| Crystal | System | Functional | Mean Ru-H nearest-neighbour distance for bonds between added atoms and the substrate [Å] |
|---|---|---|---|
| hcp Ru(10-10) with one adsorbed H atom per cell | cut with its top layer 0.78 Å above the next, 92 Å² surface cell | r2SCAN meta-GGA | 1.91 |